First-principles data

Calculations on α-GeTe in R3m with optB88-vdW yield a stiffness matrix element C33 of 36.4 GPa, a stiffness matrix element C44 of 26.9 GPa and a stiffness matrix element C66 of 34.0 GPa.